Relaxed structures from a DFT study of the Zn vacancy at the threading screw (c-type) dislocation in ZnO (P63mc)

They can include metastable forms and reference structures, such as a clean host or a free molecule. Learned potentials proposed many of the starting structures, and made any amorphous part.

The defect in the dipole's cell (O336Zn335, charge +2), relaxed in r2SCAN:
671
Lattice="17.7143 -19.567 2.6031 20.9673 19.567 -2.603 0 0 10.4225" pbc="T T T"
O 27.637 12.131 -1.488
O 24.426 12.141 -1.283
O 18.004 12.153 -1.339
O 16.354 14.979 -1.254
O 21.207 12.144 -1.229
O 19.562 14.977 -1.059
O 22.801 14.962 -1.056
Zn 14.756 10.235 -1.041
Zn 16.399 7.476 -0.857
Zn 27.694 10.251 -0.916
Zn 26.081 7.452 -0.794
Zn 17.992 10.26 -0.767
Zn 16.354 13.037 -0.783
O 21.152 17.768 -0.75
Zn 19.61 7.448 -0.677
Zn 22.848 7.452 -0.657
Zn 21.22 10.252 -0.661
Zn 24.458 10.255 -0.714
Zn 26.079 13.049 -0.696
Zn 18.001 4.646 -0.604
Zn 24.48 4.654 -0.578
Zn 19.593 13.056 -0.582
Zn 22.833 13.05 -0.564
Zn 21.238 4.656 -0.513
Zn 17.94 15.833 -0.387
Zn 21.198 15.836 -0.329
O 35.571 1.824 -0.135
O 5.113 4.655 -0.1
Zn 5.093 0.89 0.116
O 8.297 4.771 0.083
Zn 14.621 -0.896 0.161
Zn 27.73 -0.745 0.157
Zn 8.299 0.847 0.189
Zn 1.85 0.897 0.153
O 9.763 2.116 0.166
Zn 37.279 0.883 0.262
O 34.021 4.611 0.305
O 32.271 1.746 0.357
O 9.994 7.462 0.409
Zn 16.36 -3.669 0.492
Zn 26.089 -3.646 0.491
Zn 34.024 0.812 0.513
Zn 6.719 3.665 0.505
O 11.648 4.642 0.592
O 11.602 10.27 0.565
Zn 11.542 1.535 0.74
O 30.826 4.619 0.733
O 31.004 -4.646 0.76
Zn 13.137 -3.589 0.843
Zn 8.28 6.575 0.848
O 13.217 7.467 0.782
Zn 27.642 -6.496 0.924
Zn 9.826 3.913 0.916
O 29.247 7.439 0.914
O 14.81 10.283 0.94
Zn 29.273 -3.808 0.988
O 8.266 -4.607 1.089
O 29.304 1.73 1.126
O 13.453 1.985 1.066
Zn 32.495 3.626 1.074
O 14.843 4.692 1.121
O 16.431 7.473 1.122
O 27.629 10.243 1.064
Zn 11.564 -6.49 1.236
O 9.944 -1.708 1.191
O 27.65 4.607 1.151
Zn 11.539 6.516 1.208
O 26.034 7.435 1.184
O 18.009 10.307 1.213
O 16.377 13.158 1.197
O 19.615 7.449 1.304
O 22.83 7.443 1.323
O 21.212 10.279 1.318
O 24.422 10.275 1.265
O 26.022 13.093 1.287
Zn 9.949 -9.313 1.384
Zn 30.856 -6.548 1.365
O 5.072 -4.608 1.419
O 18.008 4.607 1.377
O 24.46 4.602 1.403
Zn 30.915 6.495 1.366
Zn 13.139 9.327 1.39
O 19.591 13.118 1.396
O 22.804 13.096 1.415
Zn 9.966 -3.686 1.502
O 21.232 4.614 1.468
Zn 29.301 9.315 1.537
Zn 8.343 -6.505 1.612
O 6.682 -1.808 1.588
Zn 30.979 0.816 1.611
O 16.377 1.762 1.633
O 26.146 1.763 1.572
Zn 29.325 3.681 1.602
Zn 13.154 3.818 1.638
Zn 14.759 6.577 1.645
Zn 14.744 12.122 1.598
O 17.937 15.936 1.589
O 21.17 15.902 1.65
O 32.463 -1.848 1.697
O 19.626 1.795 1.706
O 22.886 1.792 1.699
Zn 27.694 6.512 1.701
Zn 16.37 9.34 1.721
Zn 27.656 12.086 1.749
O 3.45 -1.805 1.776
Zn 26.058 9.311 1.797
O 35.585 -1.775 1.877
Zn 17.98 6.511 1.892
Zn 24.457 6.513 1.928
Zn 19.588 9.327 1.902
Zn 22.828 9.323 1.927
Zn 24.438 12.126 1.947
Zn 17.952 12.152 1.891
Zn 32.383 -3.863 1.961
Zn 6.743 -3.74 2.009
O 17.963 -1.004 2.048
O 21.267 -0.993 2.021
O 24.588 -1.004 2.031
Zn 16.347 3.713 1.97
Zn 26.104 3.714 2.002
Zn 21.217 6.521 1.99
Zn 21.195 12.127 2.001
Zn 16.268 14.97 1.976
O 27.943 -1.056 2.084
O 1.844 0.974 2.136
O 5.112 0.982 2.105
Zn 19.599 3.723 2.144
Zn 22.849 3.723 2.147
Zn 3.485 -3.733 2.202
O 14.585 -1.058 2.199
Zn 27.798 0.95 2.229
O 8.345 1.015 2.192
O 37.255 0.971 2.244
Zn 19.546 14.929 2.168
Zn 22.802 14.916 2.173
O 19.61 -3.759 2.326
O 22.885 -3.752 2.33
O 31.346 -1.08 2.336
Zn 8.241 -0.923 2.274
Zn 11.044 -0.638 2.256
Zn 14.654 0.947 2.259
Zn 17.987 0.938 2.416
Zn 21.246 0.942 2.433
Zn 24.517 0.95 2.395
O 19.566 -14.922 2.472
O 21.227 -6.524 2.524
O 16.342 -3.762 2.472
O 26.154 -3.737 2.468
Zn 1.844 -0.956 2.547
Zn 5.095 -0.96 2.46
O 33.978 0.971 2.504
O 6.743 3.757 2.495
Zn 21.139 17.696 2.475
O 16.296 -14.939 2.6
O 21.206 -12.118 2.604
O 19.592 -9.327 2.629
O 17.977 -6.535 2.587
O 24.487 -6.51 2.623
Zn 37.262 -0.965 2.62
O 17.954 -12.14 2.65
O 24.429 -12.067 2.714
O 22.832 -9.296 2.655
Zn 19.612 -1.832 2.748
Zn 22.902 -1.823 2.743
O 11.544 1.123 2.689
O 14.708 -12.137 2.849
O 16.35 -9.349 2.755
O 26.091 -9.301 2.845
O 14.731 -6.576 2.803
O 13.084 -3.8 2.833
Zn 16.319 -1.813 2.82
Zn 26.214 -1.796 2.828
Zn 34.04 -0.971 2.761
Zn 3.487 1.826 2.838
O 8.348 6.571 2.825
O 27.722 -6.491 2.901
O 29.384 -3.721 2.926
Zn 6.708 1.824 2.919
O 9.948 3.852 2.869
Zn 21.2 -15.887 3.017
O 13.104 -9.326 3.024
Zn 21.236 -4.617 3.018
O 9.993 9.322 3.008
Zn 17.966 -15.888 3.072
Zn 17.996 -4.623 3.087
Zn 24.48 -4.602 3.1
Zn 29.553 -1.763 3.058
Zn 35.681 1.812 3.085
O 32.452 3.724 3.053
Zn 5.098 4.637 3.119
Zn 19.596 -13.083 3.2
Zn 22.814 -13.077 3.23
O 11.48 -12.132 3.159
Zn 19.611 -7.44 3.203
Zn 22.831 -7.416 3.227
O 11.49 -6.507 3.218
Zn 9.816 1.919 3.215
O 11.602 6.495 3.191
Zn 14.739 -15.919 3.284
Zn 16.368 -13.091 3.324
Zn 17.997 -10.275 3.301
Zn 21.213 -10.256 3.254
Zn 16.4 -7.462 3.335
O 30.932 -6.48 3.346
Zn 14.785 -4.672 3.296
O 30.853 6.49 3.348
Zn 24.416 -10.218 3.368
O 9.884 -9.316 3.364
Zn 26.045 -7.425 3.412
Zn 27.665 -4.596 3.397
Zn 13.198 -1.935 3.388
Zn 8.252 4.681 3.386
O 13.209 9.293 3.37
Zn 14.77 -10.265 3.497
O 9.756 -3.834 3.473
Zn 34.137 4.644 3.499
O 29.244 9.306 3.519
Zn 13.149 -13.087 3.589
Zn 27.642 -10.244 3.632
Zn 13.168 -7.447 3.639
O 8.243 -6.547 3.594
O 30.754 1.007 3.566
Zn 32.503 1.836 3.581
O 13.149 3.586 3.608
O 29.199 3.733 3.58
O 14.795 6.458 3.621
Zn 9.925 7.442 3.626
O 14.821 12.108 3.575
O 27.627 6.509 3.681
O 16.413 9.289 3.698
O 27.619 12.11 3.73
Zn 11.555 -10.262 3.805
Zn 29.243 -7.439 3.758
Zn 11.541 -4.615 3.804
Zn 11.478 4.632 3.845
O 26.021 9.312 3.777
Zn 11.539 10.245 3.797
O 32.437 -3.526 3.899
O 16.386 3.64 3.949
O 18.009 6.464 3.871
O 24.429 6.476 3.908
O 19.61 9.305 3.881
O 22.821 9.311 3.907
O 17.996 12.14 3.87
O 24.422 12.146 3.928
Zn 9.947 -7.451 4.008
Zn 30.824 -4.667 4.009
O 6.656 -3.649 3.999
O 11.341 -1.387 3.958
O 26.043 3.641 3.983
Zn 30.923 4.626 3.952
O 21.22 6.484 3.968
Zn 13.125 7.427 4.029
O 21.204 12.14 3.982
O 16.369 14.98 3.957
O 19.609 3.669 4.121
O 22.829 3.668 4.124
Zn 29.305 7.444 4.134
O 3.431 -3.671 4.183
O 27.642 0.785 4.196
Zn 14.751 10.224 4.171
O 19.57 14.967 4.151
O 22.805 14.965 4.155
Zn 9.544 -2.137 4.344
O 8.153 -0.796 4.256
O 14.637 0.833 4.261
Zn 12.805 1.719 4.315
Zn 29.245 1.925 4.295
Zn 14.701 4.601 4.313
Zn 16.357 7.422 4.349
Zn 27.682 10.232 4.303
Zn 8.261 -4.758 4.369
O 5.019 -0.882 4.442
O 17.965 0.882 4.394
O 21.226 0.886 4.41
O 24.464 0.873 4.37
Zn 27.668 4.688 4.384
Zn 26.059 7.459 4.418
Zn 17.975 10.245 4.438
Zn 16.345 13.046 4.411
O 1.785 -0.896 4.529
Zn 19.589 7.44 4.53
Zn 21.211 10.247 4.549
Zn 24.447 10.26 4.496
Zn 26.073 13.057 4.517
O 21.156 17.766 4.459
Zn 5.081 -4.65 4.643
O 37.178 -0.906 4.603
Zn 17.954 4.63 4.608
Zn 24.459 4.646 4.627
Zn 22.834 7.449 4.553
Zn 19.586 13.044 4.626
Zn 22.828 13.051 4.647
O 19.635 -1.878 4.731
O 22.921 -1.876 4.725
O 33.791 -0.909 4.706
Zn 21.213 4.652 4.694
O 16.373 -1.881 4.81
O 26.269 -1.864 4.811
Zn 16.267 1.845 4.764
O 3.485 1.868 4.821
Zn 26.104 1.857 4.819
Zn 17.949 15.818 4.827
Zn 6.65 -1.871 4.907
Zn 31.966 -1.773 4.863
O 6.788 1.86 4.905
Zn 19.584 1.864 4.922
Zn 22.847 1.867 4.924
Zn 21.2 15.835 4.881
O 21.206 -15.819 4.999
O 21.261 -4.642 5.001
Zn 3.43 -1.877 5.013
O 17.951 -15.825 5.053
O 17.989 -4.651 5.069
O 24.551 -4.627 5.087
Zn 35.534 -1.878 5.093
O 29.804 -1.819 5.065
O 35.607 1.841 5.073
O 10.113 1.882 5.146
O 5.138 4.644 5.104
O 19.595 -13.039 5.18
O 22.837 -13.023 5.212
O 21.228 -10.23 5.235
O 19.614 -7.44 5.185
O 22.873 -7.418 5.208
Zn 21.266 -0.909 5.237
Zn 24.557 -0.904 5.219
Zn 27.966 -0.9 5.206
O 14.707 -15.84 5.263
O 16.343 -13.047 5.304
O 17.988 -10.26 5.281
O 24.468 -10.208 5.347
O 16.387 -7.489 5.315
O 14.797 -4.77 5.278
Zn 18.007 -0.9 5.263
Zn 5.127 0.89 5.333
O 26.128 -7.421 5.392
O 27.832 -4.605 5.378
O 13.327 -2.119 5.365
Zn 14.797 -0.856 5.376
Zn 1.864 0.899 5.365
Zn 8.468 0.886 5.396
O 8.398 4.652 5.356
Zn 17.954 -17.742 5.503
O 14.729 -10.247 5.478
Zn 37.295 0.882 5.469
O 34.101 4.713 5.484
O 13.109 -13.041 5.567
O 13.1 -7.456 5.624
Zn 19.623 -3.68 5.556
Zn 22.872 -3.675 5.556
O 32.505 2.008 5.567
O 10.007 7.443 5.607
Zn 19.593 -14.939 5.703
O 29.348 -7.453 5.737
Zn 16.38 -3.669 5.683
Zn 26.126 -3.643 5.7
Zn 34.068 0.824 5.717
Zn 6.736 3.661 5.735
Zn 16.372 -14.941 5.832
Zn 21.206 -12.112 5.834
O 11.494 -10.263 5.787
Zn 18.003 -6.482 5.811
Zn 21.225 -6.474 5.754
Zn 24.461 -6.465 5.849
O 11.441 -4.637 5.803
O 11.634 4.636 5.819
O 11.604 10.242 5.777
Zn 17.994 -12.133 5.882
Zn 19.605 -9.297 5.859
Zn 22.818 -9.277 5.89
Zn 24.402 -12.086 5.958
Zn 16.401 -9.334 5.988
O 9.872 -7.458 5.992
O 31.02 -4.667 5.991
Zn 29.387 -3.581 6.012
Zn 11.55 -1.54 5.951
O 30.827 4.64 5.952
Zn 8.33 6.49 6.044
O 13.205 7.439 6.006
Zn 14.778 -12.119 6.072
Zn 26.048 -9.29 6.073
Zn 14.815 -6.574 6.052
Zn 27.686 -6.469 6.106
Zn 13.268 -3.917 6.115
Zn 9.952 3.584 6.064
O 29.24 7.469 6.118
O 14.807 10.261 6.15
Zn 13.164 -9.32 6.252
O 8.242 -4.686 6.346
O 9.636 -1.984 6.288
O 29.085 1.932 6.299
Zn 32.6 3.853 6.329
O 14.816 4.608 6.286
O 16.411 7.444 6.326
O 27.642 10.29 6.283
Zn 11.561 -12.127 6.392
Zn 11.551 -6.515 6.419
Zn 30.918 1.53 6.387
O 13.14 1.706 6.39
O 27.595 4.69 6.367
Zn 11.525 6.484 6.447
O 26.019 7.479 6.398
O 18.009 10.278 6.418
O 16.401 13.097 6.394
O 19.611 7.449 6.512
O 22.823 7.456 6.533
O 21.213 10.281 6.529
O 24.422 10.294 6.476
O 26.039 13.113 6.497
Zn 9.95 -9.326 6.592
Zn 30.855 -6.533 6.599
O 5.07 -4.599 6.625
O 17.999 4.617 6.592
O 24.433 4.63 6.609
Zn 30.912 6.538 6.562
Zn 13.142 9.3 6.602
O 19.6 13.105 6.606
O 22.814 13.102 6.626
Zn 13.122 3.682 6.704
O 21.219 4.628 6.676
Zn 29.306 9.343 6.749
O 16.394 1.806 6.763
O 26.072 1.804 6.803
Zn 14.746 6.499 6.82
Zn 14.75 12.1 6.798
O 17.964 15.916 6.808
Zn 8.33 -6.577 6.86
Zn 9.936 -3.819 6.855
O 6.709 -1.763 6.882
O 32.283 -1.72 6.918
O 19.611 1.809 6.906
O 22.845 1.818 6.907
Zn 29.262 3.84 6.866
Zn 27.678 6.582 6.928
Zn 16.366 9.311 6.922
O 21.191 15.9 6.86
Zn 32.418 -3.718 7.04
O 3.454 -1.798 6.997
Zn 26.066 9.354 7.012
O 35.601 -1.796 7.074
Zn 17.976 6.519 7.101
Zn 24.452 6.535 7.138
Zn 19.595 9.322 7.113
Zn 22.834 9.334 7.138
Zn 17.975 12.115 7.101
Zn 6.741 -3.718 7.21
O 21.236 -0.98 7.223
O 24.472 -0.969 7.208
O 27.75 -1.001 7.21
Zn 16.342 3.734 7.192
Zn 26.072 3.748 7.209
Zn 21.214 6.53 7.2
Zn 21.21 12.127 7.212
Zn 24.456 12.145 7.158
Zn 16.339 14.878 7.18
O 17.978 -0.99 7.254
O 1.856 0.978 7.348
O 5.139 0.996 7.318
Zn 19.593 3.733 7.349
Zn 3.487 -3.728 7.419
O 14.749 -1.018 7.379
Zn 27.729 0.994 7.419
O 8.508 1.053 7.434
Zn 22.833 3.742 7.36
Zn 19.577 14.914 7.381
Zn 22.829 14.923 7.383
O 17.918 -17.705 7.487
O 19.618 -3.754 7.539
O 22.881 -3.751 7.54
Zn 8.437 -0.955 7.492
Zn 12.032 0.643 7.458
Zn 14.838 0.92 7.46
O 37.266 0.968 7.454
Zn 17.983 0.952 7.612
Zn 21.221 0.951 7.64
Zn 24.461 0.974 7.606
O 19.582 -14.924 7.684
O 21.234 -6.532 7.735
O 16.356 -3.76 7.676
O 26.152 -3.729 7.697
Zn 5.104 -0.945 7.685
O 34.001 0.948 7.716
O 6.756 3.758 7.715
Zn 21.182 17.694 7.688
O 16.322 -14.928 7.814
O 21.222 -12.127 7.816
O 19.602 -9.331 7.84
O 17.986 -6.538 7.794
O 24.487 -6.522 7.832
Zn 1.845 -0.952 7.76
Zn 37.267 -0.967 7.825
O 17.97 -12.137 7.863
O 24.465 -12.119 7.935
O 22.847 -9.317 7.869
O 11.547 -1.12 7.897
Zn 34.033 -1.003 7.867
O 16.366 -9.338 7.967
O 14.752 -6.566 8.03
O 29.368 -3.821 8.043
Zn 19.606 -1.829 7.969
Zn 22.835 -1.826 7.962
Zn 25.997 -1.788 8.014
Zn 31.112 -0.797 8.003
Zn 3.506 1.832 8.044
O 8.361 6.578 8.02
O 14.741 -12.098 8.053
O 26.089 -9.335 8.053
O 27.712 -6.575 8.091
O 13.144 -3.851 8.069
Zn 16.387 -1.828 8.093
Zn 6.781 1.809 8.071
O 10.006 3.802 8.053
Zn 21.217 -15.888 8.229
O 13.11 -9.313 8.233
Zn 21.236 -4.627 8.228
Zn 17.981 -15.888 8.286
Zn 18.008 -4.63 8.289
Zn 24.463 -4.619 8.308
Zn 28.696 -2.111 8.343
O 30.834 1.023 8.28
Zn 35.697 1.804 8.298
O 32.464 3.715 8.299
Zn 5.11 4.63 8.341
Zn 19.608 -13.085 8.413
Zn 22.826 -13.091 8.447
O 11.491 -12.107 8.375
Zn 19.617 -7.445 8.415
Zn 22.833 -7.434 8.436
O 11.49 -6.49 8.404
Zn 13.276 -1.919 8.41
O 11.6 6.509 8.428
Zn 14.758 -15.903 8.485
Zn 16.38 -13.081 8.535
Zn 18.007 -10.274 8.517
Zn 21.219 -10.264 8.467
Zn 8.309 4.674 8.524
O 30.85 6.487 8.543
Zn 24.425 -10.263 8.578
O 9.888 -9.286 8.574
Zn 16.419 -7.461 8.562
Zn 26.026 -7.467 8.621
O 30.921 -6.503 8.582
Zn 14.844 -4.676 8.581
Zn 27.635 -4.716 8.558
Zn 9.888 1.935 8.611
O 13.208 9.316 8.583
Zn 14.783 -10.237 8.713
O 13.329 3.835 8.675
O 29.248 9.305 8.729
Zn 13.188 -13.012 8.809
Zn 27.642 -10.272 8.842
Zn 13.17 -7.434 8.84
O 8.294 -6.452 8.837
O 9.939 -3.583 8.826
Zn 32.586 1.838 8.803
O 29.258 3.637 8.835
Zn 34.162 4.646 8.754
O 14.844 6.548 8.802
Zn 9.922 7.445 8.848
O 14.828 12.12 8.78
O 27.651 6.482 8.905
O 16.429 9.327 8.902
Zn 11.557 -10.235 9.019
Zn 29.243 -7.474 8.979
O 32.518 -3.655 9.034
Zn 11.548 4.614 9.016
O 26.036 9.31 8.99
Zn 11.531 10.245 9.008
Zn 11.614 -4.629 9.056
O 18.027 6.478 9.084
O 24.442 6.48 9.118
O 19.618 9.311 9.095
O 22.828 9.312 9.118
Zn 9.965 -7.426 9.24
Zn 30.836 -4.667 9.18
O 6.695 -3.641 9.189
O 11.743 1.388 9.165
O 16.424 3.645 9.183
O 26.063 3.655 9.189
Zn 30.936 4.643 9.182
O 21.234 6.486 9.18
Zn 13.141 7.444 9.221
O 19.64 3.668 9.33
O 22.853 3.669 9.34
O 3.461 -3.668 9.399
O 14.924 0.791 9.443
O 27.731 0.818 9.398
Zn 29.315 7.448 9.358
Zn 8.388 -4.6 9.538
Zn 10.288 -1.724 9.539
O 8.447 -0.839 9.495
Zn 13.54 2.134 9.544
Zn 6.731 -7.418 9.559
O 18.054 0.87 9.593
O 21.269 0.879 9.621
O 24.507 0.869 9.587
Zn 29.444 1.817 9.572
Zn 27.718 4.649 9.599
Zn 14.826 4.753 9.567
O 1.828 -0.9 9.742
O 5.109 -0.891 9.664
O 37.231 -0.903 9.809
Zn 5.129 -4.628 9.856
O 22.906 -1.877 9.945
O 30.583 -1.211 9.89
O 33.922 -0.929 9.856
O 19.611 -1.878 9.953
O 26.226 -1.861 9.993
Zn 6.817 -1.849 10.011
O 3.462 1.871 10.027
Zn 26.144 1.878 10.008
O 16.301 -1.867 10.08
O 6.719 1.876 10.061
Zn 16.433 1.861 10.081
Zn 19.645 1.869 10.145
Zn 22.882 1.868 10.138
O 21.212 -15.812 10.209
O 21.242 -4.644 10.21
Zn 32.396 -2.085 10.155
O 29.353 -2.003 10.213
Zn 3.493 -1.868 10.214
O 17.953 -15.824 10.267
O 17.96 -4.647 10.275
O 24.526 -4.632 10.289
O 12.972 -1.889 10.341
Zn 35.624 -1.892 10.313
O 19.589 -13.034 10.393
O 22.835 -13.028 10.426
O 21.219 -10.23 10.446
O 19.596 -7.437 10.397
O 22.858 -7.42 10.417
O 14.7 -15.847 10.471
O 16.336 -13.047 10.517
O 17.97 -10.246 10.497
O 16.346 -7.449 10.54
O 27.773 -4.643 10.543
Zn 17.97 -0.902 10.486
Zn 21.243 -0.91 10.461
Zn 24.512 -0.893 10.477
O 24.459 -10.214 10.555
O 26.102 -7.433 10.602
O 14.692 -4.655 10.553
Zn 17.964 -17.742 10.714
O 14.721 -10.244 10.694
O 13.107 -13.051 10.789
O 27.701 -10.242 10.823
O 13.084 -7.448 10.822
Zn 19.603 -3.685 10.768
Zn 22.852 -3.682 10.773
Zn 19.597 -14.936 10.913
Zn 16.37 -14.943 11.039
Zn 21.206 -12.113 11.046
O 11.491 -10.258 10.999
O 29.323 -7.444 10.96
Zn 17.987 -6.476 11.031
Zn 21.213 -6.476 10.968
O 11.452 -4.638 11.031
Zn 17.987 -12.125 11.093
Zn 19.597 -9.295 11.072
Zn 22.813 -9.28 11.098
Zn 24.442 -6.466 11.066
Zn 24.41 -12.097 11.158
Zn 16.383 -9.306 11.201
O 9.883 -7.443 11.218
Zn 14.761 -6.495 11.25
Zn 14.778 -12.114 11.294
Zn 26.034 -9.3 11.286
Zn 13.16 -9.304 11.466
Zn 11.556 -12.122 11.603
O 17.903 -17.706 12.698
